First-principles data

Q: What does PBEsol give for BePr$_{3}$PSe$_{4}$ in P$\bar{4}$3m, cubic?
A: The electronic DOS g(E$_{F}$) is 3.029 states/eV per atom, the near-E$_{F}$ spin polarization is 100 % and the max. atomic spin moment m$_{s}$ is 1.945 μ_B.